DFT results

Calculations on Nb on Hf's site in 1T-HfS2 (P-3m1) with G0W0 from r2SCAN + r2SCAN+rVV10 relaxation energies (remark: less sure for a partly filled d or f shell; not converged with the cell's size; not checked against measurements) yield a transition level above valence band (+1/0) of 1.20 eV.